| Compound | Symmetry | System | experiment | Theory | Remark | Highest-frequency Γ mode without LO–TO splitting [cm⁻¹] |
|---|---|---|---|---|---|---|
| open-framework Si (Si24) | No. 63 | +2.25% [010]/[001] shear strain | unstrained Si (diamond, Fd-3m): highest zone-centre phonon 519.5 cm⁻¹ (Raman) | PBEsol | without LO-TO splitting | 528 |
| SrHfO3 | No. 148 | (0001) in-plane biaxial strain of +2% | - | PBEsol | without LO-TO splitting | 630 |